First-principles data

gaseous Cr(OH), name: hydroxochromium
functional: ωB97M-V//ωB97X-D3(BJ)
remark: not checked against measurements
vertical IE: 7.59 eV
AIE: 7.49 eV
electron affinity (vertical): 0.72 eV
EA_adiab: 0.75 eV
anion vertical electron detachment energy (VEDE): 0.78 eV

gaseous RhCp(CO)(OH2), name: aqua(carbonyl)(cyclopentadienyl)rhodium
functional: B2GP-PLYP-D3(BJ)//ωB97X-D3(BJ)
remark: not checked against measurements
vertical IE: 6.64 eV
AIE: 6.39 eV
electron affinity (vertical): 0.09 eV
EA (adiabatic, anion made up of loosely associated fragments): 1.30 eV

gaseous V(NH2)2, name: diamidovanadium
functional: B2GP-PLYP-D3(BJ)//ωB97X-D3(BJ)
remark: not checked against measurements; spin-contaminated
vertical IE: 7.20 eV

gaseous CdBr2, name: cadmium dibromide
functional: r²SCAN-D4//ωB97X-D3(BJ)
remark: this method's mean absolute error is over its lab check's limit
vertical IE: 9.98 eV

gaseous BCl2(StBu), name: (tert-butanethiolato)dichloroborane
functional: PBE0-D3(BJ)//ωB97X-D3(BJ)
remark: not checked against measurements
vertical IE: 9.43 eV
AIE: 8.97 eV
EA_adiab: 0.36 eV
anion vertical electron detachment energy (VEDE): 1.45 eV

gaseous TeO2F2, name: difluorodioxotellurium
functional: r²SCAN-D4//ωB97X-D3(BJ)
remark: not checked against measurements
vertical IE: 12.31 eV
AIE: 11.97 eV
electron affinity (vertical): 2.04 eV
anion vertical electron detachment energy (VEDE): 4.76 eV

gaseous ZnH(NH2), name: amidohydridozinc
functional: r²SCAN-D4//ωB97X-D3(BJ)
remark: not checked against measurements
vertical IE: 9.10 eV
AIE: 8.86 eV

gaseous TiH3(SH), name: trihydrido(sulfanyl)titanium
functional: ωB97M-V//ωB97X-D3(BJ)
remark: not checked against measurements
vertical IE: 10.49 eV
adiabatic ionization energy (AIE) including structural rearrangement of the cation: 7.51 eV
electron affinity (vertical): 1.55 eV
EA_adiab: 2.03 eV
anion vertical electron detachment energy (VEDE): 2.30 eV

gaseous HfI3, name: hafnium triiodide
functional: PBE0-D3(BJ)//ωB97X-D3(BJ)
remark: not checked against measurements
vertical IE: 7.38 eV
AIE: 7.25 eV

gaseous WF3Cl, name: chlorotrifluorotungsten
functional: ωB97M-V//ωB97X-D3(BJ)
remark: not checked against measurements; a ground state's spin is unsure
vertical IE: 9.55 eV
AIE: 8.63 eV
electron affinity (vertical): 1.74 eV
EA_adiab: 2.38 eV

gaseous La(SH)2, name: bis(sulfanyl)lanthanum
functional: ωB97M-V//ωB97X-D3(BJ)
remark: not checked against measurements
vertical IE: 5.70 eV
AIE: 5.55 eV
electron affinity (vertical): 1.13 eV

gaseous SOI2, name: diiodooxosulfur
functional: PBE0-D3(BJ)//ωB97X-D3(BJ)
remark: not checked against measurements
vertical IE: 9.49 eV
adiabatic ionization energy (AIE) including structural rearrangement of the cation: 9.18 eV
electron affinity (vertical): 1.72 eV
EA_adiab: 2.91 eV
anion vertical electron detachment energy (VEDE): 4.10 eV

gaseous SiI(OMe)3, name: iodotrimethoxysilane
functional: r²SCAN-D4//ωB97X-D3(BJ)
remark: not checked against measurements
vertical IE: 9.12 eV
AIE: 8.80 eV

gaseous NiH(acac), name: (acetylacetonato)hydridonickel
functional: r²SCAN-D4//ωB97X-D3(BJ)
remark: not checked against measurements
vertical IE: 8.42 eV
AIE: 7.91 eV
electron affinity (vertical): 0.87 eV
EA_adiab: 1.18 eV
anion vertical electron detachment energy (VEDE): 1.59 eV

gaseous TiCl4(NH3), name: amminetetrachlorotitanium
functional: ωB97M-V//ωB97X-D3(BJ)
remark: not checked against measurements
vertical IE: 10.88 eV
AIE: 9.86 eV
electron affinity (vertical): 2.30 eV

gaseous AsH3, name: arsine
functional: PBE0-D3(BJ)//ωB97X-D3(BJ)
vertical IE: 10.40 eV
AIE: 9.70 eV

gaseous MnOCl2, name: dichlorooxomanganese
functional: B2GP-PLYP-D3(BJ)//ωB97X-D3(BJ)
remark: not checked against measurements; spin-contaminated
vertical IE: 10.98 eV
adiabatic ionization energy (AIE) including structural rearrangement of the cation: 10.00 eV
electron affinity (vertical): 3.30 eV
EA_adiab: 3.84 eV

gaseous VO(OH)2, name: dihydroxooxovanadium
functional: ωB97M-V//ωB97X-D3(BJ)
remark: not checked against measurements; unsure, as CCSD(T) disagrees
vertical IE: 9.33 eV

gaseous SnCl3(SMe), name: trichloro(methanethiolato)tin
functional: ωB97M-V//ωB97X-D3(BJ)
remark: not checked against measurements
vertical IE: 9.85 eV
AIE: 9.36 eV
electron affinity (vertical): 0.82 eV
EA_adiab: 2.11 eV
anion vertical electron detachment energy (VEDE): 3.44 eV

gaseous Sb(NMe2)2, name: bis(dimethylamido)antimony
functional: PBE0-D3(BJ)//ωB97X-D3(BJ)
remark: not checked against measurements
vertical IE: 6.33 eV
AIE: 6.01 eV
electron affinity (vertical): 0.55 eV
EA_adiab: 1.03 eV
anion vertical electron detachment energy (VEDE): 1.27 eV

gaseous IrMeCl3, name: trichloro(methyl)iridium
functional: CCSD(T)//ωB97X-D3(BJ)
remark: not checked against measurements
vertical IE: 9.30 eV
AIE: 8.83 eV
electron affinity (vertical): 3.06 eV

gaseous CdS, name: cadmium monosulfide
functional: PBE0-D3(BJ)//ωB97X-D3(BJ)
remark: not checked against measurements
vertical IE: 8.17 eV
AIE: 8.10 eV
electron affinity (vertical): 2.33 eV
EA_adiab: 2.39 eV
anion vertical electron detachment energy (VEDE): 2.42 eV

gaseous OF2, name: oxygen difluoride
functional: B2GP-PLYP-D3(BJ)//ωB97X-D3(BJ)
remark: not checked against measurements
vertical IE: 13.44 eV
adiabatic electron affinity (anion strongly elongated): 2.58 eV
vertical detachment energy (VDE) of the highly stretched anion: 4.12 eV

gaseous ZrF2(OH)2, name: difluorodihydroxozirconium
functional: B2GP-PLYP-D3(BJ)//ωB97X-D3(BJ)
remark: not checked against measurements
vertical IE: 12.19 eV
AIE: 11.31 eV

gaseous SeH(OtBu), name: (tert-butoxo)hydridoselenium
functional: r²SCAN-D4//ωB97X-D3(BJ)
remark: not checked against measurements
vertical IE: 8.64 eV
EA_adiab: 0.90 eV
anion vertical electron detachment energy (VEDE): 2.26 eV

gaseous Hf(OMe)2, name: dimethoxohafnium
functional: r²SCAN-D4//ωB97X-D3(BJ)
remark: not checked against measurements
vertical IE: 6.34 eV
AIE: 5.74 eV
EA_adiab: 0.49 eV
anion vertical electron detachment energy (VEDE): 0.76 eV

gaseous MoO2Cl, name: chlorodioxomolybdenum
functional: B2GP-PLYP-D3(BJ)//ωB97X-D3(BJ)
remark: not checked against measurements
vertical IE: 9.26 eV
AIE: 9.06 eV
electron affinity (vertical): 2.00 eV

gaseous EtNH2, name: ethylamine
functional: ωB97M-V//ωB97X-D3(BJ)
vertical IE: 9.49 eV
AIE: 8.72 eV

gaseous GaFI, name: fluoroiodogallium
functional: ωB97M-V//ωB97X-D3(BJ)
remark: not checked against measurements
vertical IE: 9.05 eV
AIE: 8.13 eV
EA_adiab: 3.12 eV

gaseous GeH(SiH3), name: hydrido(silyl)germanium
functional: CCSD(T)//ωB97X-D3(BJ)
vertical IE: 8.85 eV

gaseous AlCl(NH2)2, name: diamidochloroaluminium
functional: PBE0-D3(BJ)//ωB97X-D3(BJ)
vertical IE: 9.39 eV

gaseous Ta(SH)4, name: tetrakis(sulfanyl)tantalum
functional: r²SCAN-D4//ωB97X-D3(BJ)
remark: not checked against measurements
vertical IE: 7.22 eV
AIE: 6.76 eV
electron affinity (vertical): 1.17 eV